compound  symmetry  system  theory  work function [eV]
TiSi (titanium monosilicide)  Cmmm, no. 65  (100) facet, film 3.6 angstroms in thickness  PBE  3.73
GeSb₂Te₄ (GST124)  R-3m, no. 166  (10-11) facet, film 11.0 angstroms in thickness  PBEsol  4.40
ZrLi  P4/nmm  (100) surface, 4.5 Å film  LDA  3.46
MoCoSi  F-43m  (110) surface, 9.8 Å film  PBEsol  4.74